First-principles data

LuYO2Cl2 (space group P4mm) was studied in DFT (r2SCAN), where its net spin moment equals 0.00 μ_B/atom.

InTl<sub>2</sub>CsCl<sub>4</sub> (space group I4mm) was studied in r2SCAN+rVV10, where its net spin moment equals 0.00 μ_B/atom.

Within r2SCAN+rVV10, Ba(OH)Br·2H2O (space group P4/nmm) is found to have a self-trapping energy for holes of 1.01 eV and a single-particle level of the hole polaron measured from the VBM of 3.47 eV.

Within PET-OMat, on slabs that it relaxed and DFT didn't, LiRhO2 (space group P-3m1) (face: (0 0 1)) is found to have a weighted surface energy of the Wulff shape (slabs relaxed by MLIP only) of 1.09 J m-2, a percentage of total facet area on the dominant form of the equilibrium habit, from slabs relaxed by a machine-learned force field (MLFF) alone of 51 %, an equilibrium crystal shape (ECS) flatness with MLFF-only slab relaxation of 1.15, a Wulff shape elongation (slabs relaxed with an MLIP only) of 1 and an equilibrium morphology sphericity from slabs optimized solely with a machine learning force field of 0.91.

Within r2SCAN+rVV10, BiIrSc (space group I4mm) is found to have a largest atom-resolved magnetic moment of 0.14 μB, a spontaneous magnetization of 0.01 T, a spin polarization ratio at the Fermi energy (absolute value) of 1 % and an energy change from FM to the most stable non-FM ordering of 4 meV per magnetic atom.

SnS, doped with 10^18 cm⁻³ Na, grown at 500 °C with anion share 1 and 10^−2.5 bar of hydrogen, annealed at 275 °C was studied in HSE (33% exact exchange) defect energies in mass action (remark: hydrogen from H2 or its compound with the anion, whichever gives it the lower chemical potential; in holes, at the solubility limit), where its log10 doping limit (cm⁻³) equals 19.78.

Within VASP (PBE+U), the (Na, O) defect pair in the Ga<sub>18</sub>In<sub>18</sub>N<sub>36</sub> layer (d = 4 nm) is found to have a level position in the gap, E<sub>t</sub> − E<sub>VBM</sub> of 0.9177 eV, a log10 of the trap-assisted (SRH) recombination lifetime of -9.16 s and an internal quantum efficiency (IQE) at a current density of 1000 A/cm² of 4.98 %.

Ni<sub>4</sub>Pr<sub>3</sub>Sr (space group P2<sub>1</sub>/m) (compare: mixture) was studied in LDA against the same mixture relaxed again, where its ΔE<sub>LDA</sub> vs. competing-phase mixture equals 43 meV per atom.

Interstitial H in LaNiAl4 (space group Cmcm) was studied in DFT (r2SCAN), where its H binding energy (one added atom) equals 0.03 eV, its partial atomic volume of a single added H atom equals 3.5 Å³ and its change in total magnetic moment of the cell on adding one H atom equals 0.00 μB.

BaAg4S3 (space group R-3m) was studied in r2SCAN+rVV10, where its ρ<sub>calc</sub> equals 6.26 g cm⁻³, its signed distance to the hull of all other phases (positive above) equals 42 meV per atom and its cohesion energy equals 3.69 eV per atom.

Within r2SCAN+rVV10, La<sub>2</sub>C<sub>2</sub>Te (space group C2/m) is found to have an E<sub>f</sub> of -1.01 eV per atom.

The (001) surface plane of Sn<sub>4</sub>PtCs (space group I4/mcm) was studied in DFT-PBE, where its surface formation energy equals 0.20 J m-2.

Within DFT (r2SCAN), SnCdNi<sub>2</sub>La<sub>4</sub> (space group I4/mcm) is found to have a ρ<sub>calc</sub> of 6.74 g cm⁻³ and a cohesion energy of 4.16 eV per atom.

Al2O3: α-Al2O3 with 1 C, 1 N and 1 O added, and 2 Al removed, in charge state −1, structure 8d2957 was studied in our DFT code (PBEsol), where its energy relative to the initial configuration equals -1.89 eV.

The (100) surface plane of TaRhBa<sub>2</sub>O<sub>6</sub> (space group P4/mmm) was studied in DFT (r2SCAN), where its surface formation energy equals 1.19 J m-2.

Rb2ZnSi2O6 (space group C2221) was studied in DFT (r2SCAN), where its mean atomic volume equals 15.1 Å³ per atom.

Within DFT (r2SCAN), Tm2AlSi2 (space group Immm) is found to have an E<sub>f</sub> of -0.76 eV per atom.

Within HSE06 defect energies with mass action, tantalum-doped MoS<sub>2</sub> with a dopant concentration of 10^19.42 cm⁻³, grown at 1100 °C and anion share 1 is found to have a decimal logarithm of the hole number density per cubic centimetre of 18.25, a log10 dopant solubility [cm^-3] of 20.62 and a μ − μ<sub>sat</sub> of -0.840 eV.

YCuSe2 (space group P21/c) was studied in hybrid DFT (HSE06), where its calculated bandgap equals 1.78 eV.

Within r2SCAN+rVV10, the (001) surface plane of GaAgP<sub>2</sub>S<sub>6</sub> (space group C2) is found to have an E<sub>vac</sub> − E<sub>CBM</sub> with the slab's XC functional of 4.68 eV and an ionization potential (same functional as the slab calculation) of 5.89 eV.

Within r2SCAN+rVV10, TaS2I2 (space group P-1) is found to have a calculated bandgap of 1.57 eV.

The (001) surface plane of manganese aluminum (space group P4/nmm) was studied in DFT-PBE, where its surface formation energy equals 1.13 J m-2.

tetragonal PrAgAl3 (space group I4mm, #107) was studied in DFT (r2SCAN) (remark: 4f levels left out), where its calculated bandgap equals 0.00 eV.

LuTeBr (space group Pmmn) was studied in r2SCAN+D4, where its mean atomic volume equals 33.5 Å³ per atom.